Calculated properties

[HSE06] rhombohedral Bi2Se3 (space group R-3m), N_i: r_min(N–Se), charge state q = +3 = 1.66 Å, r_min(N–Se), charge state q = +2 = 1.71 Å, r_min(N–Se), charge state q = -1 = 1.86 Å